First-principles data

Crystal	Symmetry	System	Method	Remark	Conduction-band effective mass [m0]
KLaO6Ti2	Amm2	[001]–[100] shear strain: +3.6%	PBE	-	1.03
Pb3AsPO8	R3m	-	LDA	-	0.58
F8PdPt	C2	uniaxially strained by -0.5% along [100]	PBE	doubtful: the k-points may have missed a band edge, or a crossing of bands	3.76
Al4GaP5	Cm	-	r2SCAN	doubtful	0.33
GeSi4C5	P3m1	-	GFN1-xTB (tight binding)	-	0.58
GaScO3	R3c	+1.6% uniaxial strain along [11-20], other dimensions held	PBE	-	0.46
Al3GaIn2N6	P31c	-	PBE	-	0.17
CeOS	F-43m	-	LDA	doubtful	3.13